DFT results

compound, symmetry, functional, result
NiNSe, P21/c, r2SCAN+rVV10, N–N nearest-neighbor distance 1.09 angstrom; first-neighbor distance r(Ni–Se) 2.35 angstrom
Cr2O2(PO4)(P2O7), "P21/c, monoclinic", r2SCAN+U, first-neighbor distance r(P–O) 1.50 angstrom; first-neighbor distance r(Cr–O) 1.54 angstrom